With r2SCAN+rVV10, we obtain for monoclinic ScZnLuTe4 [No. 12] a volume of 30 Å3/atom.